| crystal | symmetry | case | functional | remark | result |
|---|---|---|---|---|---|
| ordered Hf0.25Zr0.25Ti0.5Se2 | - | two-dimensional crystal, uniaxial strain εyy = +1%, y in-plane and ⊥ shortest lattice vector | DFT (r2SCAN) | - | E_vac − E_CBM 5.41 eV |
| InAl6BN8 | P3m1 | - | PET-OMat-S (machine-learned potential) | - | wavenumber of the lowest-lying optical phonon at the Brillouin zone centre (negative if imaginary) 57.82 1/cm |
| ordered Si0.5Sn0.5 | Pm-3m | - | DFT-PBEsol | - | formation enthalpy 0.38 eV/atom |
| CrFe3 | Pm-3n | - | hybrid DFT (HSE06) | doubtful | DOS within ~0.2 eV of EF 0.413 states/eV per atom; spin polarisation in the vicinity of the Fermi level -25.18 %; largest atomic spin magnetic moment 3.354 μB |